First-principles data

formula	space group	case	expt.	theory	remark	result
NaCaHSiO4	P21	-	-	MACE-MPA-0+D3(BJ) (machine-learned potential)	-	E_form -2.67 eV per atom
bcc elemental iron (111) surface	Im-3m	5.7-Å-thick slab	work function 4.81 eV (bcc, single crystal, (111) face, photoemission)	DFT-PBEsol	-	workfunction 4.03 eV
germanium-I	-	neutral O interstitial, 32 atoms/cell	-	DFT-PBEsol	-	average DOS within approximately ±0.4 eV of the Fermi level 0.031 states/eV per atom
Sb4AsPS4	Cm	-	-	DFT-PBEsol	-	shortest interatomic contact 2.330 angstrom
Zn3CdSe4	P-43m	-	-	DFT-PBE	-	a 5.853 angstrom; density 5.171 g/cm^3; ⟨d_NN⟩ 2.518 angstrom; Zn–neighbour distance averaged over the 4 closest atoms 2.499 angstrom
SnGe3TeSe3	Pm	-	-	DFT-PBE	-	computed electronic band gap 0.62 eV
HfTiV4H8	I-4	-	-	DFT-PBE	-	average DOS within approximately ±0.4 eV of the Fermi level 0.518 states/eV per atom; mixing energy relative to HfV2H4 and TiV2H4 in the I41/a structure 1.088 meV/atom
PdAu (11-20) surface	P-6m2	5.6-Å-thick slab	-	DFT-PBEsol	-	workfunction 5.26 eV
Al2PAs (11-20) surface	P3m1	11.9-Å-thick slab	-	DFT-PBE	-	⟨d_NN⟩ 2.385 angstrom; film thickness t from the outermost nuclear positions 10.56 angstrom; shortest interatomic contact 2.318 angstrom
Ti3Ta2Nb3C4	P3m1	-	-	MS2	doubtful: the average over energy may be far from the value at the Fermi level itself, and can even change the other way	average DOS within approximately ±0.4 eV of the Fermi level 0.665 states/eV per atom
KMnFeAs2	Cmme	-	-	PET-OMat-S (machine-learned potential)	without LO-TO splitting	highest-frequency Γ mode without LO–TO splitting 294 cm^-1
Pt7Cu	Fm-3m	neutral Pt monovacancy (next to 2 Cu and 10 Pt), 32 atoms/cell	-	DFT-PBE	-	average outward movement of the atoms coordinating the defect site -0.055 angstrom; maximum host-atom displacement 0.090 angstrom
MgYRu (010) surface	Cmcm	4.5-Å-thick slab	-	DFT-PBEsol	-	surface energy σ 1.44 J/m2
Ni3Al4	C2/m	-	-	MACE-MPA-0 (machine-learned potential)	-	E_form -0.50 eV per atom
C40 tantalum digermanide (0001) surface	-	9.0-Å-thick slab	-	rev-vdW-DF2	-	average DOS within approximately ±0.2 eV of the Fermi level 0.836 states/eV per atom
NbNO (110) surface	I41md	5.6-Å-thick slab	-	DFT-PBE	-	E_vac − E_VBM 6.37 eV
AgCu2Sn (100) surface	Pmn21	4.4-Å-thick slab	-	DFT-PBEsol	-	⟨d_NN⟩ 2.617 angstrom; film thickness t from the outermost nuclear positions 2.660 angstrom; shortest interatomic contact 2.533 angstrom
niobium iron antimonide	F-43m	neutral Sb monovacancy, pure-element reservoirs, 24-atom supercell	-	PW91	doubtful: it includes the strain energy of another functional's geometry	E_form 5.32 eV
Na4BrCl3	Pm-3m	-	-	DFT-PBEsol	-	ε(0) 6.3
RbCd2Hg2As3	P-4m2	-	-	DFT-PBE	-	density 7.120 g/cm^3; ⟨d_NN⟩ 2.885 angstrom; a 5.160 angstrom; length of lattice vector c 8.202 angstrom; Hg–neighbour distance averaged over the 5 closest atoms 2.967 angstrom; Cd–neighbour distance averaged over the 5 closest atoms 2.960 angstrom
Mo2SeSTe2	-	atomically thin sheet	-	DFT (LDA)	doubtful: it includes the strain energy of another functional's geometry	ΔE_mix vs. isostructural 2D MoSTe and 2D MoSeTe -2.961 meV/atom
Sn4S5TeSe2	Cm	As at the S position (site 4 of 4), 1 out of 10	-	DFT (r2SCAN)	-	average DOS within approximately ±0.4 eV of the Fermi level 0.162 states/eV per atom
beta-Si3N4	P63/m	C substituting for N (site 1 of 2), 3.12% C	undoped Si3N4 (amorphous): band gap 5.0 eV (298 K)	DFT-PBEsol	-	computed maximum bandgap in the neighbourhood of the Fermi energy 2.816 eV; computed energy of the lowest unoccupied state relative to the highest occupied state 0.868 eV
VSnSe4	P2/m	sheet, 1 layer	-	PBE+D3(BJ)	-	magnetization M 0.14 μB per atom
SnSiGeN4	Pm	-	-	DFT-PBEsol	-	bulk modulus K 142 GPa
SrCaSn2O6	I-42m	-	-	SevenNet-l3i5 (machine-learned potential)	-	atomic volume 13.4 Å³ per atom
InGa3PSb3	Cm	-	-	DFT-PBEsol	-	atomic volume 27.7 Å³ per atom
NaCl-type sodium hydride (001) surface	-	21.6-Å-thick slab	-	DFT-PBEsol	-	surface energy σ 0.24 J/m2
TaNbRu2	P4/mmm	Zr at the Ta position, 1 out of 8	-	DFT (r2SCAN)	-	average DOS within approximately ±0.4 eV of the Fermi level 0.794 states/eV per atom
Pd2Au3Ag (100) surface	C2/m	11.6-Å-thick slab	-	r2SCAN+rVV10	doubtful	average DOS within approximately ±0.2 eV of the Fermi level 0.393 states/eV per atom
Si3C (11-20) surface	R3m	4.9-Å-thick slab	-	WC	-	workfunction 4.95 eV
Al6P4SbAs	Cm	-	-	PBE+D3(BJ)	-	computed electronic band gap 1.10 eV